Computed values

- P63/mmc Tm(0001) on Fm-3m Al(111): r2SCAN+rVV10 work of separation (WoS) 2.73 J m⁻², minimum distance across the interface d_min 2.84 Å, Φ(film) − Φ(substrate) -0.680 eV
- Ba2OTe(001) covered by LaCuO3(01-12): r2SCAN+rVV10 (remark: this method failed a lab check: work of separation) work of separation (WoS) 1.56 J m⁻²
- TiNi4P2 [P42/mnm]: r²SCAN (remark: the magnetic order is undecided) net magnetic moment μ 0.1 μB per atom
- cubic ZnS(110) with a NbGa3(112) overlayer, fit 2: r2SCAN+rVV10 with HSE06 band edges (remark: this method failed a lab check: a barrier's change between two metals on one substrate) barrier height ΦBn 1.35 eV, barrier height ΦBp 2.05 eV
- amorphous Zr0.6Si0.4O1.71N0.19 on GaN: r2SCAN with hybrid band edges (remark: a learned potential made the glass) VBO (hole barrier) 1.00 eV
- Rb2S(111) covered by Al(100), fit 2: r2SCAN+rVV10 (remark: this method failed a lab check: work of separation) work of separation (WoS) 0.258 J m⁻²
- Pm-3m SrTiO3(110) on Pm-3m KMgF3(110), fit 2: r2SCAN+rVV10 work of separation (WoS) 2.21 J m⁻², minimum distance across the interface d_min 2.01 Å, interfacial dipole energy -0.0473 eV
- Se(10-10) on top of CaO2(001): r2SCAN+rVV10 with HSE06 band edges valence band offset ΔEv (positive if lower in the substrate) 1.24 eV, conduction band offset ΔEc (positive if lower in the substrate) -2.29 eV
- trigonal SiO2(01-11) covered by CaO(100): r2SCAN+rVV10 minimum distance across the interface d_min 1.64 Å
- TbNiSb(110) on top of CaSO4(100): r2SCAN+rVV10 with HSE06 band edges (remark: 4f levels left out) valence band offset ΔEv (positive if lower in the substrate) 5.05 eV, conduction band offset ΔEc (positive if lower in the substrate) -2.72 eV
- Sn(101) covered by ScB12(110): r2SCAN+rVV10 work of separation (WoS) 1.85 J m⁻², minimum distance across the interface d_min 2.35 Å, Φ(film) − Φ(substrate) 0.000606 eV
- P-4m2 Ga2AsP(100) [zincblende (110)] on R-3c AlF3(10-14): r2SCAN+rVV10 work of separation (WoS) 0.723 J m⁻², minimum distance across the interface d_min 1.97 Å, interfacial dipole energy -1.62 eV